With MACE-MPA-0 (machine-learned potential), we obtain for a neutral Ga-on-Zn antisite (Ga_Zn) in GaZnAg₃Mg (#11) (36-site supercell, all Δμ = 0 relative to the elemental phases) a ΔE_f of 0.02 eV.

With HSE06 hybrid DFT, we obtain for the (1 1 0) face of GaIrFeHf (#216) (8.7 Å thick film) a calculated energy band gap of 0.00 eV.

Calculations on Nb incorporated on the Ta sublattice (Nb_Ta) in TaLaBa₂O₆ (#12) (1/4 substitution) with HSE06 hybrid DFT yield a calculated largest spacing between adjacent energy levels near the Fermi level of 4.878 eV and a calculated energy gap between occupied and unoccupied states of 4.878 eV.

With HSE06 hybrid DFT, we obtain for the (1 0 0) face of InLa₄Te₃ (#139) (9.6 Å thick film) a calculated energy band gap of 0.00 eV.

With DFT (PBEsol), we obtain for a neutral F interstitial defect (Fᵢ) in Ga₂In₂ScN₅ (#160) (30-site supercell, all Δμ = 0 relative to the elemental phases) a ΔE_f of -0.26 eV.

Calculations on ordered Ta₀.₅Nb₀.₅W (#99) with PET-OMat-S (machine-learned potential) yield a mixing energy relative to NbW and TaW in the P4/nmm structure of 0.972 meV per atom.

Calculations on the (10-10) face of InPtCe (#189) (13.0 Å thick film) with r2SCAN meta-GGA yield a calculated energy band gap of 0.00 eV. Experimentally, bulk InPtCe (P-62m) has a band gap of 0 eV (a metal, no gap).

With rSCAN, we obtain for CsPbI2Br (Cmc21) a calculated energy band gap of 2.77 eV.

With optPBE-vdW, we obtain for a neutral vacant Sc site (Va_Sc) (site 4 of 4) in AlIn₂Sc₄N₇ (#8) (supercell of 42 atoms) a calculated largest spacing between adjacent energy levels near the Fermi level of 1.387 eV and a calculated energy gap between occupied and unoccupied states of 0.000 eV.

Calculations on CuLaO₂ (#194) with r2SCAN meta-GGA yield a calculated largest spacing between adjacent energy levels near the Fermi level of 2.788 eV and a calculated energy gap between occupied and unoccupied states of 2.788 eV.

Calculations on Si substituting for Sb in Hf5CuSb3 (P63/mcm) (1 in 12) with BEEF-vdW yield a density of states within about 0.4 eV of the Fermi energy of 0.583 states/eV per atom.

With DFT (PBEsol), we obtain for In incorporated on the Sr sublattice (In_Sr) in cubic double perovskite TaAlSr₂O₆ (1/8 substitution) a calculated largest spacing between adjacent energy levels near the Fermi level of 2.176 eV and a calculated energy gap between occupied and unoccupied states of 0.074 eV.